Simulation summary

Q: What does HSE06 with spin-orbit coupling where it matters, over all directions give for GaAlN2 (space group P3m1)?
A: The electron effective mass is 0.26 electron masses.